DFT results

- orthorhombic Ta2Ni3Se8 [Pbam, #55]: an independent-particle absorption spectrum (r2SCAN, shifted to HSE06's gap) high-frequency dielectric constant ε∞ in the independent-particle approximation 13.71, IPA birefringence Δn(0) in the static limit 0.154, zero-frequency IPA refractive index n(0) 3.70, variation of the optical absorption onset with polarisation 0.06 eV, calculated offset of the absorption edge above Eg 0.35 eV
- orthorhombic Bi(NH2)S [Immm, #71]: r2SCAN with independent particles and optB86b-vdW's gap high-frequency dielectric constant ε∞ in the independent-particle approximation 12.63, variation of the optical absorption onset with polarisation 0.93 eV